Simulation summary

HSE06@PBE run on CdAs (Pbca) finished: theoretical smallest direct gap = 0.859 eV